According to r2SCAN+D4, a two-dimensional structure of LaAt3 (Cmcm) (1 layer thick) has a CBM effective mass of 1.66 m_e.

At the GGA-PBEsol level, Na5H4F (C2/m) shows a CBM effective mass of 0.54 m_e.

At the r2SCAN+D3(BJ) level, ordered Ta0.5Nb0.5Cl3Br (C2) shows a CBM effective mass of 2.31 m_e.

At the mBEEF level, Zn4In2AsPN8 (Pm) shows a CBM effective mass of 0.20 m_e.

According to GGA-PBEsol, TaNO (C2/m) has a CBM effective mass of 1.17 m_e.

According to GGA-PBEsol, ZrSe2 (zirconium diselenide) (Pca2_1) has a CBM effective mass of 1.25 m_e.

At the r2SCAN+D3(BJ) level, a two-dimensional structure of RhTeCl (C2/m) (layer count 2) shows a CBM effective mass of 0.45 m_e.

According to HSE, MnTi3O8 (Cm) (remark: doubtful) has a CBM effective mass of 0.77 m_e.

According to DFT-LDA, Zn3Al2Te6 (R3) has a CBM effective mass of 0.12 m_e.

According to GGA-PBEsol, Mg2Ge2PAs3 (C2) has a CBM effective mass of 0.09 m_e.

According to r²SCAN, Sc2In3La3O12 (R3) has a CBM effective mass of 0.45 m_e.

At the vdW-DF2 level, a two-dimensional structure of Sb3AsSe6 (P2_1/m) (layer count 2) shows a CBM effective mass of 0.22 m_e.

According to MS-B86bl, SrGeSe3 (C2/m) has a CBM effective mass of 0.25 m_e.

According to GGA-PBEsol, CsRbNa2SeS (Imm2) has a CBM effective mass of 0.25 m_e.

According to HSE, SrMg5S6 (C2/m) has a CBM effective mass of 0.44 m_e.

According to GGA-PBEsol, NbK3O2S2 (Fmm2) has a CBM effective mass of 1.16 m_e.

At the DFT-LDA level, spinel magnesium scandium selenide (Fd-3m) shows a CBM effective mass of 0.43 m_e.

At the r²SCAN level, CaCu2SiTe4 (Fmm2) shows a CBM effective mass of 0.57 m_e.

At the AM05 level, BeLiNaGeSe4 (I-4) shows a CBM effective mass of 0.71 m_e.

According to HSEsol, Na2ZrCl6 (sodium zirconium chloride) (R-3) (remark: doubtful) has a CBM effective mass of 3.21 m_e.

According to rSCAN, GaInCdGeN4 (I-4) has a CBM effective mass of 0.11 m_e.

At the optB86b-vdW level, ScIn2Al2N5 (Cm) shows a CBM effective mass of 0.27 m_e.

According to EV93, ordered Mg0.4Zn0.6Se0.4Te0.6 (R3m) has a CBM effective mass of 0.18 m_e.

According to GAM, MgTiIrGa (F-43m) has a CBM effective mass of 1.03 m_e.

At the r2SCAN+D3(BJ)-ATM level, a sheet of Y2O2BrI (P4mm) (1 layer) shows a CBM effective mass of 2.69 m_e.

According to DFT-LDA, AlCrSe3 (P2_1/m) has a CBM effective mass of 1.07 m_e.

At the r²SCAN level, Mg2CdHgSeTe3 (Pm) shows a CBM effective mass of 0.14 m_e.

According to r²SCAN, CaGeSeO6 (P312) has a CBM effective mass of 0.58 m_e.

At the DFT-LDA level, a two-dimensional structure of GeO (germanium(II) oxide) (Pca2_1) (layer count 2) shows a CBM effective mass of 0.88 m_e.

According to r²SCAN, spinel ZnGa2O4 (Fd-3m) has a CBM effective mass of 0.26 m_e.

At the HSE06+D3(BJ) level, ordered HfSe0.5S1.5 (Pm) shows a CBM effective mass of 0.45 m_e.

At the r²SCAN level, SrSiF (C2/m) (remark: doubtful) shows a CBM effective mass of 0.29 m_e.